Computed values

Bi2Sb4SeTe8 [P3m1], neutral Bi-on-Sb antisite (site 2 of 4), 45-atom cell; HSE06+D3(BJ); calculated widest gap in the density of states around EF: 0.502 eV; calculated energy gap between occupied and unoccupied states: 0.502 eV